{"formula": "UFe2SiC", "sg": "Cmcm, #63", "xc": "r2SCAN", "maximum local magnetic moment [μ_B]": 2.13, "spontaneous magnetization [T]": 0.00, "absolute value of the spin polarization at EF [%]": 0.0, "ferromagnetic stabilization energy relative to the lowest competing magnetic order [meV per magnetic atom]": -18}
{"formula": "Nd2FeAlO6", "sg": "P21/c, #14", "xc": "r²SCAN+U", "remark": "4f moments left out", "maximum local magnetic moment [μ_B]": 3.92, "ferromagnetic stabilization energy relative to the lowest competing magnetic order [meV per magnetic atom]": -180}
{"formula": "AgCrF5", "sg": "P-1, #2", "xc": "r²SCAN+U", "maximum local magnetic moment [μ_B]": 2.28, "spontaneous magnetization [T]": 0.00}
{"formula": "Tl2Fe5O9", "sg": "P-3m1, #164", "xc": "r2SCAN", "maximum local magnetic moment [μ_B]": 3.61, "spontaneous magnetization [T]": 0.00, "absolute value of the spin polarization at EF [%]": 0.0, "ferromagnetic stabilization energy relative to the lowest competing magnetic order [meV per magnetic atom]": -320.8}
{"formula": "BeV2F6", "sg": "P21, #4", "xc": "r²SCAN+U", "maximum local magnetic moment [μ_B]": 2.25, "spontaneous magnetization [T]": 0.00, "ferromagnetic stabilization energy relative to the lowest competing magnetic order [meV per magnetic atom]": -9.5}
{"formula": "CsTiBr4", "sg": "Cmcm, #63", "xc": "r²SCAN+U+rVV10", "maximum local magnetic moment [μ_B]": 0.88, "spontaneous magnetization [T]": 0.00, "ferromagnetic stabilization energy relative to the lowest competing magnetic order [meV per magnetic atom]": -10}
{"formula": "La2Ni2O5", "sg": "Imm2", "xc": "r²SCAN+U", "maximum local magnetic moment [μ_B]": 1.53, "spontaneous magnetization [T]": 0.00, "ferromagnetic stabilization energy relative to the lowest competing magnetic order [meV per magnetic atom]": -91}
{"formula": "MnCo", "sg": "Pm-3m, #221", "xc": "r2SCAN", "maximum local magnetic moment [μ_B]": 3.02, "spontaneous magnetization [T]": 2.05, "absolute value of the spin polarization at EF [%]": 85, "ferromagnetic stabilization energy relative to the lowest competing magnetic order [meV per magnetic atom]": 48}
{"formula": "Li3Fe2O5", "sg": "C2/m, #12", "xc": "r²SCAN+U", "maximum local magnetic moment [μ_B]": 3.84, "spontaneous magnetization [T]": 0.00, "ferromagnetic stabilization energy relative to the lowest competing magnetic order [meV per magnetic atom]": -24.7}
{"formula": "LiBa3", "sg": "Pm-3m, #221", "xc": "r2SCAN", "maximum local magnetic moment [μ_B]": 0.05, "spontaneous magnetization [T]": 0.02, "absolute value of the spin polarization at EF [%]": 13, "ferromagnetic stabilization energy relative to the lowest competing magnetic order [meV per magnetic atom]": 1}
{"formula": "GdMgAlTe4", "sg": "I222, #23", "xc": "r2SCAN", "maximum local magnetic moment [μ_B]": 7.04, "spontaneous magnetization [T]": 0.00, "ferromagnetic stabilization energy relative to the lowest competing magnetic order [meV per magnetic atom]": -2}
{"formula": "CeRh3C", "sg": "Pm-3m, #221", "xc": "r2SCAN", "maximum local magnetic moment [μ_B]": 0.71}
{"formula": "LiTiN2", "sg": "I-42d, #122", "xc": "r2SCAN", "maximum local magnetic moment [μ_B]": 0.41, "spontaneous magnetization [T]": 0.23, "absolute value of the spin polarization at EF [%]": 100, "ferromagnetic stabilization energy relative to the lowest competing magnetic order [meV per magnetic atom]": 24}
{"formula": "La2VTe4", "sg": "Pbam, #55", "xc": "PBE", "maximum local magnetic moment [μ_B]": 2.45, "spontaneous magnetization [T]": 0.00, "absolute value of the spin polarization at EF [%]": 0.0, "ferromagnetic stabilization energy relative to the lowest competing magnetic order [meV per magnetic atom]": -2}
{"formula": "Mn2PdRhTe2", "sg": "P-4m2", "xc": "r2SCAN", "maximum local magnetic moment [μ_B]": 4.22, "spontaneous magnetization [T]": 0.88, "absolute value of the spin polarization at EF [%]": 67, "ferromagnetic stabilization energy relative to the lowest competing magnetic order [meV per magnetic atom]": 52}
{"formula": "Cs2MnF5", "sg": "Cmc21, #36", "xc": "PBE+U", "remark": "the magnetic order is undecided", "maximum local magnetic moment [μ_B]": 3.29, "spontaneous magnetization [T]": 0.25, "ferromagnetic stabilization energy relative to the lowest competing magnetic order [meV per magnetic atom]": 0.0}
{"formula": "Fe3O3N", "sg": "Ima2, #46", "xc": "r2SCAN", "maximum local magnetic moment [μ_B]": 3.76, "spontaneous magnetization [T]": 0.80, "absolute value of the spin polarization at EF [%]": 13, "ferromagnetic stabilization energy relative to the lowest competing magnetic order [meV per magnetic atom]": -450}
{"formula": "K2NiCl6", "sg": "Fm-3m", "xc": "r²SCAN+rVV10", "maximum local magnetic moment [μ_B]": 1.77, "spontaneous magnetization [T]": 0.22}
{"formula": "Fe4Co3O2", "sg": "I4/mmm, #139", "xc": "PBE", "maximum local magnetic moment [μ_B]": 3.28, "spontaneous magnetization [T]": 2.23, "absolute value of the spin polarization at EF [%]": 67, "ferromagnetic stabilization energy relative to the lowest competing magnetic order [meV per magnetic atom]": 54}
{"formula": "Co4Fe3Cr5S16", "sg": "P2, #3", "xc": "r2SCAN", "maximum local magnetic moment [μ_B]": 3.70, "spontaneous magnetization [T]": 0.29, "absolute value of the spin polarization at EF [%]": 6, "ferromagnetic stabilization energy relative to the lowest competing magnetic order [meV per magnetic atom]": -90}
{"formula": "Na5Co2S5", "sg": "I4mm, #107", "xc": "r2SCAN", "maximum local magnetic moment [μ_B]": 2.19, "spontaneous magnetization [T]": 0.00, "absolute value of the spin polarization at EF [%]": 0.0, "ferromagnetic stabilization energy relative to the lowest competing magnetic order [meV per magnetic atom]": -133}
{"formula": "Ni6GaGe", "sg": "P-6m2", "xc": "r²SCAN+rVV10", "remark": "the magnetic order is undecided", "maximum local magnetic moment [μ_B]": 0.12, "spontaneous magnetization [T]": 0.07, "absolute value of the spin polarization at EF [%]": 54, "ferromagnetic stabilization energy relative to the lowest competing magnetic order [meV per magnetic atom]": 1}
{"formula": "KFe4O7", "sg": "P312, #149", "xc": "r²SCAN+U", "maximum local magnetic moment [μ_B]": 3.81, "spontaneous magnetization [T]": 0.00, "absolute value of the spin polarization at EF [%]": 0.0, "ferromagnetic stabilization energy relative to the lowest competing magnetic order [meV per magnetic atom]": -260.9}
{"formula": "potassium manganese chloride", "sg": "Imma, #74", "xc": "r²SCAN+U", "maximum local magnetic moment [μ_B]": 4.48, "spontaneous magnetization [T]": 0.00, "ferromagnetic stabilization energy relative to the lowest competing magnetic order [meV per magnetic atom]": -27, "experiment": "KMnCl3 (β, Pnma): ordered moment = 3.78 μB (for Mn, spiral magnetic structure)"}